Calculated properties

When an O atom (bonded to 2 In and 1 Ga; 3.48 Å from the defect) at an O vacancy holding one H (charge +1; as H on metal; the missing O was bonded to 2 In and 1 Ga; nearest metals Ga at 1.8 Å, In at 2.3 Å, In at 2.7 Å, Zn at 3.2 Å and In at 3.5 Å) in amorphous InGaZnO4 of low density (4.75 g/cm³) is calculated with LAK on r²SCAN geometries (remark: such values missed their lab check; a learned potential made the glass), the C_Q(¹⁷O) is 4.45 MHz.
When an O atom (bonded to 3 Ga; 2.95 Å from the defect) at an O vacancy (charge +2; the missing O was bonded to 2 Ga and 1 Zn; nearest metals Zn at 2.1 Å, Ga at 2.7 Å, Ga at 2.9 Å, Ga at 3.3 Å and Ga at 3.3 Å) in amorphous In-Ga-Zn oxide (In:Ga:Zn = 1:2:1) is calculated with DFT (r2SCAN) (remark: such values missed their lab check; a learned potential made the glass; includes a lasting rearrangement of the glass), the C_Q(¹⁷O) is 5.85 MHz and the quadrupolar asymmetry parameter η$_Q$ is 0.57.
We ran LAK on r²SCAN geometries on an O atom (bonded to 2 In and 1 Ga; 2.77 Å from the defect) at an O vacancy holding two H (charge +2; as one H on metal and a hydroxyl; the missing O was bonded to 2 In, 1 Ga and 1 Zn; nearest metals Ga at 1.7 Å, In at 2.2 Å, Zn at 2.6 Å, In at 2.7 Å and Ga at 3.7 Å) in amorphous InGaZnO_x (In/Ga/Zn molar ratio 1/3/2) (remark: such values missed their lab check; a learned potential made the glass) and found that its C_Q(¹⁷O) is 3.18 MHz.
We ran DFT (r2SCAN) on an O atom (bonded to 2 In and 1 Zn; 3.11 Å from the defect) at interstitial H (charge +1; as a hydroxyl; nearest metals Zn at 2.4 Å, In at 2.5 Å, In at 2.7 Å, Ga at 3.0 Å and In at 3.0 Å) in amorphous In-Ga-Zn oxide (In:Ga:Zn = 3:1:2) (remark: such values missed their lab check; a learned potential made the glass) and found that its C_Q(¹⁷O) is 4.66 MHz and its quadrupolar asymmetry parameter η$_Q$ is 0.88.
When an O atom (bonded to 2 In, 1 Ga and 1 Zn at 1.85 to 2.25 Å) in amorphous InGaZnO_x (In/Ga/Zn molar ratio 3/1/1) (defect-free, quenched sample 2) is calculated with DFT (r2SCAN) (remark: such values missed their lab check; a learned potential made the glass), the C_Q(¹⁷O) is 3.06 MHz and the quadrupolar asymmetry parameter η$_Q$ is 0.42.
When an O atom (bonded to 3 Ga; to 4 Ga without the defect; 3.83 Å from the defect) at an O vacancy holding one H (charge +1; as H on metal; the missing O was bonded to 3 Ga; nearest metals Ga at 1.7 Å, Ga at 1.9 Å, Ga at 2.1 Å, Ga at 3.3 Å and Ga at 3.4 Å) in amorphous Ga2O3 is calculated with LAK on r²SCAN geometries (remark: such values missed their lab check; a learned potential made the glass), the C_Q(¹⁷O) is 3.15 MHz.
We ran DFT (r2SCAN) on an O atom (neighbours In at 2.08 Å (which has 5 O), In at 2.09 Å (5 O), In at 2.11 Å (4 O); 2.45 Å from the defect) at interstitial H (charge -1; as H on metal; nearest metals In at 1.8 Å, In at 2.2 Å, Zn at 2.4 Å, In at 2.5 Å and In at 3.1 Å) in amorphous InGaZnO_x (In/Ga/Zn molar ratio 4/2/3) (remark: such values missed their lab check; a learned potential made the glass; usually not the lowest form at this charge) and found that its C_Q(¹⁷O) is 5.67 MHz and its quadrupolar asymmetry parameter η$_Q$ is 0.23.